DFT results

the gas-phase dissociative electron attachment e⁻ + Al(SiH3)3 → Al(SiH3)2 + SiH3⁻ was studied in B2GP-PLYP-D3(BJ)//ωB97X-D3(BJ) (remark: not checked against measurements), where its thermodynamic energy threshold E_thr at 0 K equals 1.57 eV.
Within HSE06 on r2SCAN geometries, an O atom (bonded to 1 In, 1 Ga and 1 Zn at 1.85 to 2.14 Å) in low-density non-crystalline InGaZnO4 (mass density 5.24 g/cm³) (pristine structure from quench run 1) (remark: such values missed their lab check; a learned potential made the glass) is found to have a C_Q(¹⁷O) of 3.94 MHz.
Within optB88-vdW//rev-vdW-DF2, the reaction AlFI2* → AlI2* + F* on Al/Ir-terminated IrAl(110) (remark: the same calculation in rev-vdW-DF2 missed its lab check; further bonds break past the saddle) is found to have a forward activation barrier from the adsorbed reactant of 1.41 eV and a transition-state energy relative to the gas-phase reactant of -1.68 eV.
The reaction O-H* + O-HfCl3* → (O)2HfCl2* + HCl (later ligand exchange; following O-H* + HfCl4 → O-HfCl3* + HCl; the grafted Hf is bonded to two O and one OH of the surface) on monoclinic HfO2(-111) ALD starting surface with 2.3 terminal hydroxyls and 2.3 bridging hydroxyls (OH) per nm² (1.31 nm² supercell) was studied in transition-state theory on rev-vdW-DF2//r2SCAN+rVV10 (remark: r2SCAN+rVV10 missed its lab check on barriers; the products lie above the transition state), where its log10 of k in 1/s for the activated step at a temperature of 100 °C equals -4.0, its log10 of k in 1/s for the activated step at a temperature of 200 °C equals -0.3, its log10 of k in 1/s for the activated step at a temperature of 300 °C equals 2.2 and its log10 of k in 1/s for the activated step at a temperature of 400 °C equals 3.9.
Within r2SCAN+rVV10, the reaction MoCl5 → MoCl5* (between the inhibitors) at a full inhibitor layer of ethanol (bound by EtOH → C2H5O* + ½ H2; 6.7 per nm²), less one molecule per cell, on clean W(110) surface (surface cell area 1.48 nm²) (remark: not checked against measurements; the inhibitors move aside, over an unknown barrier; the reference layer relaxed to a lower form; the top may be a constrained point on the way into the layer) is found to have a ΔETS (vs. separated reactants) of -1.59 eV.
Within rev-vdW-DF2, an adlayer of CH3O on Si-terminated CoSi2(111) (1.12 nm² cell) is found to have a work function of the adsorbate-covered surface at 0.9 per nm² of 4.94 eV and a q_Bader per adsorbate (average, 0.9 nm⁻²) of -0.80 e.
Within r2SCAN+rVV10, ZnEt2 adsorbed on fluorinated wurtzite ZnO(10-10), with 11.9 F per nm² (molecular adsorption, coverage 0.50 nm⁻²) (remark: not checked against measurements; the surface is metastable, as it has a lower form; a bond of the surface opens) is found to have a ΔE_ads (negative means binding) of -1.17 eV.
adsorbed SiH4 + adsorbed Cl → adsorbed SiH3 + adsorbed HCl on Si-terminated C54-TiSi2(111) was studied in harmonic transition-state theory on RPBE//rev-vdW-DF2, where its log10(k_rev/s⁻¹) at 300 °C, per site at unit coverages equals 6.7.
wurtzite GaN with Mg on 16.7% of the cation sites and Zr on 16.7% of the cation sites ((0001) film at -2% biaxial strain, one quasi-random Ga32Mg8Zr8N48 cell, single domain) was studied in r²SCAN (remark: not checked against measurements), where its stiffness tensor element c11 equals 299 GPa, its stiffness tensor element c12 equals 146 GPa, its stiffness tensor element c13 equals 115 GPa, its stiffness tensor element c33 equals 289 GPa and its stiffness tensor element c44 equals 69 GPa.
An O atom (bonded to C, and to Si of the surface) of intact adsorbed hexafluoroacetylacetone (enol) on clean, dimerized Si0.5Ge0.5(100) with p(2x2) dimer buckling (adsorption density 0.82 nm⁻²) was studied in r2SCAN on r2SCAN+rVV10 geometries (remark: one random arrangement of the alloy), where its Bader effective charge of oxygen in the ground state equals -1.38 e, its Bader charge of O with the core hole (hole charge included) equals -0.82 e and its Bader electron gain ΔN of the adsorbate in response to core ionization (overestimates the transferred charge) equals 0.23.
Within r2SCAN on r2SCAN+rVV10 geometries, a C atom (in C5H15N2Si; bonded to 3 H and N; one of 4 alike) of the adsorbed product of the step N-H* + SiMe2(NMe2)2 → N-SiMe(NMe2)2* + CH4 on β-Si3N4(0001) with 6.0 NH2 and 6.0 NH per nm² (coverage 0.67 per nm²) (remark: the product may have lower forms) is found to have a Bader effective charge of carbon in the ground state of 0.39 e, a Bader charge of C with the core hole (hole charge included) of -0.76 e, a Bader electron gain ΔN of the adsorbate in response to core ionization (overestimates the transferred charge) of 0.09 and a spread of the C 1s initial-state shifts across like atoms (highest minus lowest) of 0.22 eV.
Within CCSD(T)//ωB97X-D3(BJ), the gas-phase ion-pair process e⁻ + PH2(OH) → PH2⁺ + OH⁻ + e⁻ (remark: not checked against measurements) is found to have a thermodynamic energy threshold E_thr at 0 K of 11.76 eV.
gaseous pyrazole⁺ (doublet, cation of: pyrazole) was studied in ωB97X-D3(BJ), where its zero-point energy equals 1.912 eV.
Within transition-state theory on RPBE with PBEsol's prefactor, a single Ru adatom on the Ru_0.75Sb_0.25 surface alloy on Ru(0001) (alloyed in the top layer only) (remark: not checked against measurements; functionals disagree on its spin; the added element's arrangement is assumed; the prefactor is assumed, and may be tenfold off) is found to have a Γex per path for adatom exchange with a surface atom at 25 °C of 24 s⁻¹, a Γex per path for adatom exchange with a surface atom at 100 °C of 4000 s⁻¹, a Γex per path for adatom exchange with a surface atom at 250 °C of 1.3e+06 s⁻¹ and a Γex per path for adatom exchange with a surface atom at 400 °C of 3.3e+07 s⁻¹.
gaseous HfCl3(acac) (name: (acetylacetonato)trichlorohafnium) was studied in ωB97M-V without VV10//ωB97X-D3(BJ), where its magnitude of the dipole moment equals 8.02 D.
Within r2SCAN+rVV10, rutile TiO2 with 1 Al for Ti and 1 Ta for Ti in 8 formula units (lowest arrangement found, (101) film clamped to the lattice of RuO2, space group P1, the ideal rutile cell's axes) (remark: not checked against measurements; for one orientation of the dopants) is found to have a cell length a of 4.604 angstrom, a unit cell parameter b of 4.466 angstrom, a c-axis length of 2.967 angstrom, a V_cell/Z of 30.50 Å³ and a max(abs(α − 90°), abs(β − 90°), abs(γ − 90°)) of 0.8 °.
Within DD-PBE0, interstitial oxygen in amorphous indium gallium zinc oxide (In:Ga:Zn = 2:1:2) (site of a peroxide dumbbell at defect charge 0, one O lying 2.05 Å from Ga and 2.24 Å from In, its partner 1.91 Å from Ga and 2.21 Å from In) (remark: a learned potential made the glass; not checked against measurements, and a related check on crystals missed; a single hole may be bound too weakly; one site in one model) is found to have an effective electron–electron correlation energy U of -0.47 eV.
Within r2SCAN+rVV10//rev-vdW-DF2, the Mo deposition reaction MoO2F2(g) + 3/2 HCHO(g) → Mo(s) + 3/2 CO2(g) + 1/2 H2O(g) + 2 HF(g) (remark: this method missed its lab check, putting depositions too far uphill) is found to have a reaction energy without zero-point or thermal corrections of -0.19 eV, a free energy change of the reaction at 200 °C, 1 bar of each gas of -0.89 eV, a free energy change of the reaction at 300 °C, 1 bar of each gas of -1.05 eV and a free energy change of the reaction at 400 °C, 1 bar of each gas of -1.21 eV.
RuO4 adsorbed on amorphous SiO2 surface with an OH density of 4.1 nm⁻² (1.45 nm² periodic slab, gas held at 10 Pa) was studied in transition-state theory on optB88-vdW//r2SCAN+rVV10 (remark: not checked against measurements; one patch of a glass that a learned potential made; the slab has a lower form), where its base-10 logarithm of the equilibrium fractional coverage of the intact adsorbate at 250 °C, without reactions equals -5.3.
Within r²SCAN, Mg_Ga-B_Ga in wurtzite gallium nitride (charge state -1, C1 symmetry) is found to have a length of the shortest B–N bond at the defect center of 1.593 angstrom and a net integrated spin magnetization of 0 μ_B.
Within r²SCAN, H at the Σ5 (001) twist grain boundary in fcc Cu (interstitial, 3.13 solute atoms per nm²) is found to have a closest H-Cu approach of 1.70 angstrom, a Bader charge qB of the H impurity of -0.26 e and a change in grain boundary normal expansion with respect to the clean boundary of 0.05 angstrom.
Within RPBE on r2SCAN+rVV10 geometries, a shorted capacitor of polar (Pca21) Hf0.5Zr0.5O2 (001) between Nb-ended NbN(111) electrodes (8 cation planes thick, ordered alloy, rock-salt NbN strained to fit the film, abrupt single-domain model, polarization counted from cubic fluorite) (remark: the same calculation in HSE06 missed its lab check; an electrode reconstructed; a band edge may be pinned at the Fermi level) is found to have an electron injection barrier at the electrode from which the polarization points away of 0.84 eV, an EC − EF at the interface that the polarisation points towards of 0.29 eV, a hole Schottky barrier height with polarization pointing away from the interface of 3.29 eV and a hole barrier Φh at the interface with positive bound polarization charge of 3.85 eV.
A Cl atom (bonded to Si; one of 2 alike) of intact adsorbed SiCl4 on pristine RuAl(110) (adsorption density 1.00 nm⁻²) was studied in r2SCAN ΔSCF on r2SCAN+rVV10 geometries (remark: not checked against measurements; at best metastable, as a reacted form is lower), where its Cl 2p3/2 binding-energy shift excluding final-state relaxation, relative to Cl bound to Si in gaseous SiCl4 and aligned to the vacuum level by adding the adsorbate-free work function equals 0.87 eV.
The band of the rock of CH3 bonded to Si (mixed with the antisymmetric Si-C stretch of CH3 bonded to Si; the 2nd highest in wavenumber of 3 such; 2 modes per cell) at the reacting site after the step SiMe3(NMe2) → SiMe3* + NMe2* on adsorbate-free Si(100) with tilted dimers in a p(2×2) arrangement (1.2 nm² surface cell) was studied in GGA-PBEsol (remark: the product may have lower forms), where its mean harmonic wavenumber weighted by IR intensity equals 719 cm^-1.